crystal, symmetry, case, functional, result, experimental value
Sr2O(CN2), R-3m, -, the RPA on formation and cohesion (on r2SCAN's orbitals), cohesive energy by the RPA 5.27 eV per atom; formation energy by the RPA -1.57 eV per atom, -
bixbyite In₂O₃, Ia3̄, -, r2SCAN, shear modulus 64 GPa; Young's modulus 172 GPa, "In2O3 (phase not stated): Young's modulus 160.03 GPa (film, 298 K, crystallised by plasma bombardment at -800 V bias, on glass, 30 nm indentation depth, nanoindentation)"
Zn2OSe, I-42d, -, AFQMC on cohesion (with the RPA's size correction), cohesive energy by AFQMC 3.234 eV per atom; share of the cohesive energy that comes from correlation 42 %, -
TaMoN, P4/nmm, -, r2SCAN, shear strain at the peak stress 21 %; ideal shear strength of the (001) planes along a 25.89 GPa, -
Ga2GeSe, I-42d, (110) surface, r2SCAN+rVV10, ionization energy 5.07 eV, -
orthorhombic ScSe₅, Cmcm, -, r2SCAN, bulk modulus 21 GPa, -
V6IrSi, Pm-3, -, r2SCAN, magnetic moment 0.00 μB per atom, -
monoclinic FeSbO₂F₂, C2/c, start: HSE06, spin-polarised G₀W₀@HSE06, margin from the conduction edge up to the lowest empty d level by G0W0 from HSE06 0.00 eV, -